| Crystal | Case | Theory | Remark | EB(O 1s) − ⟨EB(O 1s, defect-free film)⟩ [eV] |
|---|---|---|---|---|
| reduced-density amorphous InGaZnO₄ (ρ = 4.75 g cm⁻³) | O atom (neighbours Zn at 1.90 Å (which has 4 O), Zn at 1.91 Å (3 O), In at 2.03 Å (6 O); 2.78 Å from the defect) at interstitial H (charge -1; as H on metal; nearest metals Zn at 1.7 Å, In at 1.9 Å, In at 3.4 Å, Zn at 3.5 Å and Ga at 3.5 Å) | LAK ΔSCF on r²SCAN geometries | not checked against measurements; a learned potential made the glass; usually not the lowest form at this charge; includes a lasting rearrangement of the glass; without the cell's charged background, about 0.2 eV higher per unit of positive charge | -1.30 |